Calculated properties

TiPdPb (311) (F4̄3m, #216); r2SCAN (remark: may be polar); specific surface energy: 1.36 J m⁻²
CaV₂O₄ (I4₁/a, #88); r2SCAN+U (remark: the magnetic order is undecided); magnetization M: 0.57 μB/atom
copper zinc silicon selenide (I4̄, #82), temperature: 300; Boltzmann equation in r2SCAN; directionally averaged lattice contribution to the thermal conductivity at 300 K (DFT, r2SCAN): 5 W m⁻¹ K⁻¹; lowest directional κL at 300 K (r2SCAN, phonon BTE): 4.97 W m⁻¹ K⁻¹; anisotropy factor κ_lat(max)/κ_lat(min) at T = 300 K from the BTE with the r2SCAN meta-GGA: 1.04; ⟨Γ/ω⟩ (phonon BTE, r2SCAN, 300 K): 2.23 %; r2SCAN BTE coherent share of κ_lat at 300 K: 2.40 %
Ho₅Al₄ (P6₃/mcm, #193); r2SCAN; ratio of the second-largest to the largest principal plasma energy: 0.70; solar-weighted absorptance of a planar surface: 39 %; daylight transmittance at a film thickness of 10 nm: 35 %; plasmonic figure of merit −ε′/ε″ at 633 nm: 0.55; 633 nm reflectivity: 64 %; variation of reflectance R with polarisation at 633 nm: 3 points
Ni₉O₁₀ (P1̄, #2); r2SCAN+U; computed minimum direct band gap: 0.75 eV
Cd₃Se₄ (P4̄2₁m, #113); r2SCAN+D4; modulus of rigidity (G): 16 GPa; Young's modulus: 42 GPa
CaSnSe₂ (R3̄m, #166); HSE06; computed minimum direct band gap: 1.44 eV
MgCdSb₄ (100) (F222, #22); r2SCAN+rVV10; specific surface energy: 0.48 J m⁻²
Cr₉C₇N₂ (P6̄m2, #187); r2SCAN, from the Fermi surface; average unscreened plasma frequency: 3.27 eV
sodium tin trichloride (011̄2) (R3c, #161), alternative termination; r2SCAN+rVV10; specific surface energy: 0.25 J m⁻²
Zr2Nb2Zn (P4/mmm); r2SCAN; atomic volume: 19.2 Å3/atom
Ti₂NbCN₂ (P6₃mc, #186); r2SCAN; enthalpy of formation: -1.46 eV per atom